DFT-r2SCAN predicts that cubic ordered Hf0.5Ti0.5Ni2 (space group F-43m) has a stiffness matrix element C11 of 311 GPa, a stiffness matrix element C12 of 140 GPa and a stiffness matrix element C44 of 80.2 GPa.
DFT-r2SCAN predicts that orthorhombic Ga8Ir3Tb3 (space group Immm) has a stiffness matrix element C11 of 202 GPa, a stiffness matrix element C12 of 70.9 GPa, a stiffness matrix element C13 of 72.6 GPa, a stiffness matrix element C22 of 165 GPa, a stiffness matrix element C23 of 76.9 GPa and a stiffness matrix element C33 of 193 GPa.
DFT-r2SCAN predicts that monoclinic In3Pt2Sc2Ge (space group Cm) has a stiffness matrix element C44 of 71.2 GPa, a stiffness matrix element C55 of 52.8 GPa, a stiffness matrix element C66 of 40.9 GPa, a stiffness matrix element C15 of -1.5 GPa, a stiffness matrix element C25 of 4.5 GPa and a stiffness matrix element C35 of 2.5 GPa.
DFT-r2SCAN predicts that orthorhombic Yb2BaO4 (space group Pnma) has a stiffness matrix element C11 of 201 GPa, a stiffness matrix element C12 of 71.9 GPa, a stiffness matrix element C13 of 89.2 GPa, a stiffness matrix element C22 of 273 GPa, a stiffness matrix element C23 of 85.2 GPa and a stiffness matrix element C33 of 212 GPa.
DFT-r2SCAN predicts that CuMnHfSe4 (space group Imma) has a stiffness matrix element C44 of 33.8 GPa, a stiffness matrix element C55 of 30.0 GPa and a stiffness matrix element C66 of 17.8 GPa.
r2SCAN+rVV10 predicts that triclinic C22H24N4O4Zn (space group P-1) has a stiffness matrix element C45 of 1.1 GPa, a stiffness matrix element C46 of 0.7 GPa and a stiffness matrix element C56 of -0.5 GPa.
DFT-r2SCAN predicts that orthorhombic ordered YSe0.75S0.25 (space group Cmmm) has a stiffness matrix element C11 of 137 GPa, a stiffness matrix element C12 of 26.1 GPa, a stiffness matrix element C13 of 91.3 GPa, a stiffness matrix element C22 of 196 GPa, a stiffness matrix element C23 of 28.9 GPa and a stiffness matrix element C33 of 136 GPa.
r2SCAN+U gives monoclinic V2P2O7 (space group C2/m) a stiffness matrix element C46 of 24.9 GPa.
DFT-r2SCAN predicts that monoclinic ScY5 (space group Cm) has a stiffness matrix element C46 of -0.3 GPa.
DFT-r2SCAN predicts that orthorhombic Zr2HfC2 (space group Immm) has a stiffness matrix element C11 of 379 GPa, a stiffness matrix element C12 of 80.8 GPa, a stiffness matrix element C13 of 84.9 GPa, a stiffness matrix element C22 of 382 GPa, a stiffness matrix element C23 of 73.2 GPa and a stiffness matrix element C33 of 313 GPa.
r2SCAN+U gives orthorhombic InFeBa2O5 (space group Cmc2_1) a stiffness matrix element C11 of 178 GPa, a stiffness matrix element C12 of 60.7 GPa, a stiffness matrix element C13 of 50.2 GPa, a stiffness matrix element C22 of 95.4 GPa, a stiffness matrix element C23 of 74.1 GPa and a stiffness matrix element C33 of 102 GPa.
DFT-r2SCAN gives triclinic Ag2KSbS3 (space group P-1) a stiffness matrix element C45 of 0.5 GPa, a stiffness matrix element C46 of 2.0 GPa and a stiffness matrix element C56 of 0.1 GPa.
r2SCAN+U predicts that triclinic BaFe2P2O8 (space group P1) has a stiffness matrix element C24 of 5.9 GPa, a stiffness matrix element C25 of 2.2 GPa, a stiffness matrix element C26 of -1.9 GPa, a stiffness matrix element C34 of 0.5 GPa, a stiffness matrix element C35 of 2.0 GPa and a stiffness matrix element C36 of -0.5 GPa.
DFT-r2SCAN gives orthorhombic Ti2HfAs (space group Cmcm) a stiffness matrix element C11 of 214 GPa, a stiffness matrix element C12 of 76.5 GPa, a stiffness matrix element C13 of 116 GPa, a stiffness matrix element C22 of 284 GPa, a stiffness matrix element C23 of 78.3 GPa and a stiffness matrix element C33 of 216 GPa.
DFT-r2SCAN gives monoclinic Cs2Zn(SO4)2·6H2O (space group P2_1/c) a stiffness matrix element C11 of 41.3 GPa, a stiffness matrix element C12 of 20.0 GPa, a stiffness matrix element C13 of 24.4 GPa, a stiffness matrix element C22 of 46.9 GPa, a stiffness matrix element C23 of 15.2 GPa and a stiffness matrix element C33 of 41.8 GPa.
DFT-r2SCAN predicts that double perovskite OsScSr2O6 has a stiffness matrix element C46 of -1.7 GPa.
DFT-r2SCAN predicts that tetragonal Sn4Ag3MgBa2 (space group P-4m2) has a stiffness matrix element C11 of 79.1 GPa, a stiffness matrix element C12 of 28.0 GPa, a stiffness matrix element C13 of 43.6 GPa, a stiffness matrix element C33 of 74.1 GPa, a stiffness matrix element C44 of 26.9 GPa and a stiffness matrix element C66 of 24.5 GPa.
DFT-r2SCAN gives hexagonal Rh6YP4 (space group P-6) a stiffness matrix element C11 of 330 GPa, a stiffness matrix element C12 of 131 GPa, a stiffness matrix element C13 of 137 GPa, a stiffness matrix element C33 of 241 GPa and a stiffness matrix element C44 of 0.0 GPa.
DFT-r2SCAN predicts that orthorhombic ZnCu2GeSe2S2 (space group Pmn2_1) has a stiffness matrix element C44 of 28.3 GPa, a stiffness matrix element C55 of 27.7 GPa and a stiffness matrix element C66 of 30.3 GPa.
DFT-r2SCAN predicts that monazite-type praseodymium orthovanadate has a stiffness matrix element C11 of 225 GPa, a stiffness matrix element C12 of 54.3 GPa, a stiffness matrix element C13 of 66.5 GPa, a stiffness matrix element C22 of 207 GPa, a stiffness matrix element C23 of 73.5 GPa and a stiffness matrix element C33 of 179 GPa.
DFT-r2SCAN predicts that monoclinic Mo2Ba2N5 (space group C2/m) has a stiffness matrix element C46 of 15.0 GPa.
r2SCAN+U gives tetragonal ULiF5 (space group I4_1/a) a stiffness matrix element C11 of 124 GPa, a stiffness matrix element C12 of 63.8 GPa, a stiffness matrix element C13 of 59.3 GPa, a stiffness matrix element C33 of 124 GPa, a stiffness matrix element C44 of 53.5 GPa and a stiffness matrix element C66 of 57.7 GPa.
r2SCAN+rVV10 predicts that C10H8Br2CdI2N2 (space group P21/c) has a stiffness matrix element C11 of 20.2 GPa, a stiffness matrix element C12 of 7.3 GPa, a stiffness matrix element C13 of 8.1 GPa, a stiffness matrix element C22 of 27.1 GPa, a stiffness matrix element C23 of 15.1 GPa and a stiffness matrix element C33 of 12.7 GPa.
DFT-r2SCAN predicts that La8MgAg2 (space group C2/m) has a stiffness matrix element C46 of 5.8 GPa.